DFT results

Task: estimate the PBEsol result for TiMo (Pmmn).
Answer: electronic DOS in a window of about ±0.4 eV centered on the Fermi energy 1.037 states/eV per atom